First-principles data

A neutral Ca-on-Sb antisite (site 3 of 3) in Ca2TiPd3Sb4 (P-4m2, #115) (30 atoms per supercell, pure elements as reference) was studied in r²SCAN, where its formation enthalpy equals 3.54 eV.

Within DFT-LDA, a neutral Al-on-As antisite (site 7 of 7) in In4GaAl2As7 (P1, #1) (28 atoms per supercell, pure elements as reference) (remark: doubtful: it includes the strain energy of another functional's geometry) is found to have a formation enthalpy of 2.68 eV.

Within GGA-PBEsol, a neutral Mg-on-P antisite (site 1 of 3) in Mg5P8 (C2/m, #12) (P-rich case, periodic cell with 26 atoms) is found to have a formation enthalpy of 3.69 eV.

Within PET-OMAD-S (machine-learned potential), a neutral Ga-on-Ir antisite in Y2Ir3Ga (R-3m, #166) (24 atoms per supercell, pure elements as reference) is found to have a formation enthalpy of 0.12 eV.

Within r²SCAN, a neutral Sc monovacancy (next to 6 Ga and 1 Ge) in Sc4Ga3Ge (Pmm2, #25) (32 atoms per supercell, pure elements as reference) is found to have a formation enthalpy of 3.28 eV.

Within DFT-LDA, a neutral Hg vacancy (site 2 of 3) in Hg3Zn2Se5 (Cm) (30-atom cell, from the pure elements) (remark: doubtful: it includes the strain energy of another functional's geometry) is found to have a formation enthalpy of 2.36 eV.

Within HSE, a neutral Pd self-interstitial in Rb2PdSe2 (Immm, #71) (35 atoms per supercell, pure elements as reference) (remark: doubtful: it includes the strain energy of another functional's geometry) is found to have a formation enthalpy of 1.06 eV.

Within PET-OMat-S (machine-learned potential), a neutral N monovacancy (next to 1 Al and 5 Sc) in YSc4AlN6 (Pm, #6) (24 atoms per supercell, pure elements as reference) is found to have a formation enthalpy of 3.41 eV.

A neutral F vacancy (site 2 of 2) in NaNiF3 (Cmcm) (30-atom cell, from the pure elements) was studied in OFR2 (remark: not the ground state; doubtful: it includes the strain energy of another functional's geometry), where its formation enthalpy equals 4.41 eV.

A neutral Sc monovacancy (site 1 of 3) in Sc4TeSe3 (Pmmm, #47) (32 atoms per supercell, pure elements as reference) was studied in r²SCAN, where its formation enthalpy equals -0.04 eV.

Within MS-PBEl, a neutral Cu-on-W antisite (site 2 of 3) in W4IrCuAl10 (P4/mmm, #123) (32 atoms per supercell, pure elements as reference) (remark: doubtful: it includes the strain energy of another functional's geometry) is found to have a formation enthalpy of -0.43 eV.

A neutral Hg monovacancy (site 2 of 4) in Cd4Hg4S5Te3 (Pm, #6) (32 atoms per supercell, pure elements as reference) was studied in optPBE-vdW (remark: doubtful: it includes the strain energy of another functional's geometry), where its formation enthalpy equals 0.51 eV.

A neutral Tl vacancy (site 1 of 2) in Mg2Tl (P31m) (54-atom cell, Mg-rich) was studied in HSE (remark: doubtful: it includes the strain energy of another functional's geometry), where its formation enthalpy equals 0.58 eV.

Within r2SCAN+D3(BJ)-ATM, a neutral N monovacancy (site 1 of 3) in Ti7CN6 (C2/m, #12) (42 atoms per supercell, pure elements as reference) is found to have a formation enthalpy of 3.20 eV.

A neutral Ga monovacancy (site 2 of 3) in Mg2AgGa8 (P4/mmm, #123) (33 atoms per supercell, pure elements as reference) was studied in r²SCAN, where its formation enthalpy equals 0.38 eV.

Within PET-OMAD-S (machine-learned potential), a neutral Ba vacancy in Ba2Au4AgSi3 (P-4m2) (30-atom cell, from the pure elements) is found to have a formation enthalpy of 3.32 eV.

Within r²SCAN, a neutral Pd vacancy (next to 11 Au and 1 Pd) in Pd3Au8 (C2/m) (33-atom cell, Au-rich) is found to have a formation enthalpy of 0.49 eV.

Within MACE-MPA-0 (machine-learned potential), a neutral O monovacancy (2-fold site) in PbTi2O5 (Pmmn, #59) (32 atoms per supercell, pure elements as reference) is found to have a formation enthalpy of 5.14 eV.

Within r²SCAN, a neutral Ga-on-Zr antisite in Zr4CuGa (I422, #97) (24 atoms per supercell, pure elements as reference) is found to have a formation enthalpy of 0.26 eV.

Within DFT-LDA, a neutral Pd-on-Ge antisite (4-fold site) in Ba2Pd4AuGe3 (P-4m2, #115) (30 atoms per supercell, pure elements as reference) (remark: doubtful: it includes the strain energy of another functional's geometry) is found to have a formation enthalpy of 0.34 eV.

Within HSE, a neutral Ru self-interstitial in YRuSi (P4/nmm, #129) (24 atoms per supercell, pure elements as reference) (remark: doubtful: it includes the strain energy of another functional's geometry) is found to have a formation enthalpy of 1.13 eV.

A neutral Ag vacancy (next to 9 Ag and 3 Cu) in Ag4Cu3 (R-3m) (28-atom cell, Ag-rich) was studied in rev-vdW-DF2 (remark: doubtful: it includes the strain energy of another functional's geometry), where its formation enthalpy equals 0.81 eV.

A neutral Pt monovacancy in Sr2PtPd3 (R-3m, #166) (24 atoms per supercell, pure elements as reference) was studied in OFR2 (remark: doubtful: it includes the strain energy of another functional's geometry), where its formation enthalpy equals 2.37 eV.

A neutral Ti-on-Ir antisite in TiIrP (Pnma, #62) (24 atoms per supercell, pure elements as reference) was studied in GGA-PBEsol, where its formation enthalpy equals 0.34 eV.